cubic PbCoFe₂ in F4̄3m, No. 216 by PBEsol => calculated energy gap 0.0 eV
tetragonal CuRh₂Sc in P4/mmm, No. 123 by PET-OMat-S (machine-learned potential) (remark: without LO-TO splitting) => highest phonon wavenumber at q = 0 (without LO–TO splitting) 233 cm^-1
tetragonal MgBaAsBr in P4/nmm, No. 129 by TM => formation energy from the elements -1.4 eV/atom
CoNiTe2O2 in P4mm, +2.4% biaxial strain in the (001) plane, other dimensions held by LDA+U => N(E) within ~0.2 eV of E_F 0.693 states/eV per atom, spin polarization near E_F -19.64 %, largest atomic spin magnetic moment 2.311 μB
trigonal Sc₂O₂Se in P3̄m1, No. 164 by TASK => calculated energy gap 2.0 eV
tetragonal AgCd₂Fe in P4/mmm, No. 123, (001) biaxial strain, ε = +3% by HSE06 => calculated energy gap 0.0 eV
monoclinic W₃Ta₂Nb in P2/m, No. 10 by AM05 (remark: doubtful: it includes the strain energy of another functional's geometry) => formation energy from the elements 0.0 eV/atom
monoclinic Sr₃N₂ in C2/m, No. 12 by optPBE-vdW => calculated lowest direct band-gap energy E_dir 0.927 eV
orthorhombic Al₄Ni₂IrPt in Pmm2, No. 25 by MACE-MPA-0 (machine-learned potential) => lowest optical phonon frequency at Γ (imaginary shown as negative) 59.32 cm^-1
Pt3Ag2Cu in P-3m1, -2% uniaxial strain along [11-20] by r²SCAN => average strain perpendicular to the loading direction 0.628 %
zinc-blende AlP, (111) biaxial strain, ε = -0.8% by PBEsol => strain energy E_s 1.561 meV per atom, average in-plane stress (tensile positive) -1.530 GPa
trigonal InRaO₆I in P312, No. 149 by PBEsol => static dielectric constant 10
tetragonal ordered Hf₁.₅Ti₀.₅Rh in P4mm, No. 99 by HSE06 => formation energy from the elements -0.7 eV/atom
tetragonal PtRhMo in I4mm, No. 107 by rSCAN (remark: doubtful: it includes the strain energy of another functional's geometry) => formation energy from the elements -0.3 eV/atom
rhombohedral Cd₄MgSeTe₄ in R3m, No. 160 by PBEsol+D3(BJ) => calculated energy gap 0.4 eV
triclinic AlInCdSe₃Te in P1, No. 1 by PBEsol => harmonic average of the effective mass of holes over crystal directions 0.250 m_0, VRH shear modulus G 17.23 GPa, Hill Young's modulus E_H 43.75 GPa, isotropic Poisson ratio (VRH) 0.270, polycrystalline longitudinal sound velocity 3.237 km/s